{"formula": "AgBiCu23As7S32", "sg": "Cm", "xc": "r2SCANh", "magnetic moment [μ_B/atom]": 0.00}
{"formula": "trigonal Al5ZnPd5", "sg": "No. 156", "xc": "DFT-r2SCAN", "magnetic moment [μ_B/atom]": 0.00}
{"formula": "cubic MgSe", "sg": "No. 205", "xc": "r2SCAN+rVV10", "magnetic moment [μ_B/atom]": 0.00}
{"formula": "monoclinic Ca3SiF10", "sg": "No. 12", "xc": "DFT-r2SCAN", "magnetic moment [μ_B/atom]": 0.00}